Calculated properties

V$_{4}$SiC$_{2}$S (space group P-6m2, #187)
functional: r²SCAN
resistivity times mean free path along worst axis: 15.4 ×10⁻¹⁶ Ω m²

PtNi$_{2}$Si (space group P4/mmm, #123)
functional: r²SCAN
nearest neighbours (Ni–Ni): 2.55 Å
nearest neighbours (Pt–Si): 2.55 Å